Calculated properties

1. ScAlN2 (space group R-3m), under biaxial strain of +1.6% in the (0001) plane: DFT-PBEsol electron band mass 0.36 m_0